We ran HSE06 hybrid DFT on In substituting for Zn in ZnNi2Se4 (space group I41/amd) (1 in 4) (remark: doubtful: it includes the strain energy of another functional's geometry) and found that its ΔE_sub is 0.42 eV.

When the (11-20) facet of trigonal RbMnVBr6 (space group P312, no. 149) (6.7 Å thick layer) is calculated with DFT (PBEsol), the net magnetization is 0.78 Bohr magnetons per atom.

We ran r2SCAN meta-GGA on the (010) facet of monoclinic CaPtSi (space group P2_1/c, no. 14) (5.7 Å thick layer) and found that its work function φ is 3.54 eV.

We ran WC on Sr4Mg5La (space group P4/mmm) (remark: doubtful: it includes the strain energy of another functional's geometry) and found that its enthalpy of formation is -0.09 eV/atom.

When Pb substituting for Fe in tetragonal Fe2B (space group I4/mcm) (1 in 16) is calculated with r2SCAN meta-GGA, the a-axis length is 5.180 Å, the c-axis length is 4.317 Å, the average nearest-neighbor distance at the 15-coordinate dopant site is 2.649 Å and the relative change in mean atomic volume is 5.548 %.

We ran PBEsol+DMFT on Sr3HfV2O9 (space group P-3m1) and found that its maximum PM-phase persistent d-shell moment is 0.601 μ_B and its instantaneous d-shell moment (maximum over sites) is 1.577 μ_B.

When the (11-20) facet of rhombohedral PdNi6 (space group R-3m, no. 166) (3.8 Å thick layer) is calculated with DFT-LDA, the theoretical band gap is 0.00 eV.

When the (010) facet of monoclinic TaV5C6 (space group C2/m, no. 12) (13.3 Å thick layer) is calculated with HSE06 hybrid DFT, the near-Fermi-level density of states (DOS, window half-width ≈ 0.2 eV) is 0.312 states/eV per atom.

When Cu substituting for Nb in A15 Nb3Al (space group Pm-3n) (1 in 24) is calculated with HSE06 hybrid DFT (remark: doubtful: it includes the strain energy of another functional's geometry), the ΔE_sub is 0.08 eV.

We ran DFT-LDA on a (110) thin film of Ti3Sn (approx. thickness 10 Å, Pb instead of the outermost Sn) (remark: doubtful) and found that its work function φ is 4.50 eV.

When rhombohedral KBiSeTe (space group R3m, no. 160) is calculated with DFT (PBEsol), the enthalpy of formation is -0.69 eV/atom.

We ran r2SCAN meta-GGA on the neutral Ni vacancy (6-fold site) in monoclinic La2Ni3Ga2 (space group P2_1/m, no. 11) (28-atom host supercell) and found that its average outward relaxation of the first-neighbor shell around the defect is 0.101 Å and its largest displacement magnitude among host-lattice atoms is 0.131 Å.

When tetragonal CaPd4In2 (space group P4_2/mnm, no. 136) is calculated with PET-OMAD-S (machine-learned potential), the bulk modulus K is 109 GPa.

When the neutral C vacancy (next to 6 Nb) in rhombohedral Zr2Nb2C3 (space group R-3m, no. 166) (28-atom host supercell) is calculated with r2SCAN meta-GGA, the near-Fermi-level density of states (DOS, window half-width ≈ 0.4 eV) is 0.440 states/eV per atom.

When the (001) surface of InAs (space group P42/mnm) (4.3 Å film) is calculated with WC, the electron affinity χ is 3.72 eV. In the lab, InAs (cubic, F-43m) shows an electron affinity of 4.9 eV.

We ran DFT (PBEsol) on the (10-10) facet of trigonal Ba3MnSb2O6 (space group P-3m1, no. 164) (15.0 Å thick layer) and found that its near-Fermi-level density of states (DOS, window half-width ≈ 0.2 eV) is 0.173 states/eV per atom and its spin polarization P close to the Fermi level is 23.60 %.

When the (11-20) surface of TiHf2NbC4 (space group R3m) (8.0 Å film) is calculated with AM05, the work function φ is 3.34 eV.

We ran r2SCAN meta-GGA on the (110) surface of Mg3Y2Sc (space group P4/mmm) (7.8 Å film) and found that its avg. NN distance r_NN is 3.159 Å, its separation of the film's two opposite outermost atomic planes is 5.267 Å and its shortest interatomic distance d_min is 3.005 Å.

We ran HSE06 hybrid DFT on tetragonal Ir5CoAl4 (space group P4/mmm, no. 123) and found that its theoretical band gap is 0.00 eV.

When the neutral Sb vacancy in tetragonal La4SnSb2 (space group I-42d, no. 122) (28-atom host supercell) is calculated with optB88-vdW, the near-Fermi-level density of states (DOS, window half-width ≈ 0.4 eV) is 0.971 states/eV per atom.

We ran DFT (PBEsol) on tetragonal NiZnAs (space group P4/nmm, no. 129) and found that its lowest optical phonon frequency at Γ (imaginary shown as negative) is 95.73 cm^-1.

We ran DFT (PBEsol) on Sn substituting for In in tetragonal Hf2CrIn (space group P4/mmm, no. 123) (1 out of 8) and found that its near-Fermi-level density of states (DOS, window half-width ≈ 0.4 eV) is 0.700 states/eV per atom.

When vanadium substituting for Co in C15 NbCo2 (space group Fd-3m, no. 227) (1 out of 16) is calculated with r2SCAN meta-GGA, the a-axis length is 6.702 Å, the average nearest-neighbor distance at the 6-coordinate dopant site is 2.333 Å and the relative change in mean atomic volume is 1.362 %.

We ran HSE06 hybrid DFT on monoclinic ordered Mg0.5Cd0.5S (space group Cm, no. 8) and found that its average electron effective mass is 0.23 m0.